Calculated properties

When CaGeO3 (I41/a) is calculated with r2SCAN, the electron density-of-states effective mass is 0.42 mₑ, the m*_DOS,h is 8.38 mₑ, the closest approach in energy of the next band to the lowest conduction band in the vicinity of the CBM is 1.55 eV, the smallest principal value of the conduction-band effective mass tensor is 0.43 mₑ, the effective electron mass mn* in the direction of largest mass is 0.44 mₑ and the splitting between the spin-up and spin-down conduction band minima is 0.00 eV. When Sc2ZrIrPt2Sb3 (#44) is calculated with HSE06, the net magnetization is 0.00 μB per atom. We ran r2SCAN+rVV10 on La2GeS (#166) (no spin) and found that its formation energy per atom is -1.65 eV/atom. We ran an estimate of Ce³⁺'s light (r2SCAN+U ΔSCF and a learned potential's force constants) on BaSi2O2N2 (#14) and found that its estimated ΔE_Stokes(Ce³⁺) is 0.32 eV and its estimated spectral width of each of the two luminescence bands of trivalent cerium at 300 K is 218 meV. When the (100) surface of gamma-CuBr (F-43m) is calculated with r2SCAN+rVV10, the surface energy is 0.24 J m⁻². When Mg3ZnO4 (I4/mmm) is calculated with DD-r2SCANH with spin-orbit coupling, the theoretical electronic band gap is 6.06 eV. When 2H beta-gallium monoselenide is calculated with HSE06, the theoretical electronic band gap is 1.67 eV. Experiment gives GaSe (P63/mmc) a band gap of 2.09 eV (hexagonal). When the (001) face of Ti2ZnN (#63) is calculated with r2SCAN, the E_vac − EF is 3.85 eV. We ran r2SCAN+rVV10 on CsPrBr4 (#125) and found that its electron density-of-states effective mass is 1.27 mₑ, its m*_DOS,h is 6.86 mₑ, its closest approach in energy of the next band to the lowest conduction band in the vicinity of the CBM is 0.37 eV, its smallest principal value of the conduction-band effective mass tensor is 0.59 mₑ, its effective electron mass mn* in the direction of largest mass is 2.07 mₑ and its splitting between the spin-up and spin-down conduction band minima is 0.00 eV. When the (211) face of K2Pb2Te3 (#199) is calculated with r2SCAN+rVV10, the surface energy is 0.31 J m⁻². When HgPt4Te3 (#164) is calculated with r2SCAN, the net magnetization is 0.00 μB per atom. When SrCaLaCu2ZnSi3 (#40) (temperature: 1200) is calculated with PET-MAD, the CTE anisotropy Δα (max − min over a, b and c) between 300 K and 1200 K, from MD using a universal MLIP is 1.6 ×10⁻⁶ K⁻¹. When Sr4Zr4O11 (#6) is calculated with r2SCAN, the V/N is 14.7 Å^3/atom. When Ni7Pt2B8 (#12) is calculated with r2SCAN, the V/N is 8.8 Å^3/atom. We ran r2SCAN+rVV10 on InAl2Sb3 (#21) and found that its modulus of elasticity in shear is 28 GPa and its elastic modulus is 72 GPa. When InTh5Te4 (#51) is calculated with optB88-vdW, the V/N is 28.9 Å^3/atom.